According to hybrid DFT (HSE06), pyroxene-type BiGaO3 has a calculated least direct gap of 3.18 eV, a density of 7.74 g/cm³ and an energy above competing phases of 15 meV/atom.
According to DFT (r2SCAN), the (010) facet of GdHgCd2 in Cmcm, no. 63 (remark: on (010), next to Cd and Gd) has a barrier to splitting gaseous H2 in r2SCAN of 0.36 eV, an energy of H2's fragments side by side in r2SCAN of 0.06 eV and a transition-state energy for splitting H2 in r2SCAN of 0.36 eV.
At the DFT (r2SCAN) level, the (110) surface of Na2PO3 in C2/m shows a surface energy of 0.37 J/m².
At the DFT (r2SCAN) level, Ba3SnN in P63/mmc shows a largest atomic moment of 0.41 μB, a magnetisation of 0.06 T, a size of the spin polarisation at Fermi level of 55 % and a lead of parallel spins over the best other order of 8 meV per magnetic atom.